First-principles data

formula; space group; theory; computed band gap [eV]
LaTeO; Cmce; PBE; 0.00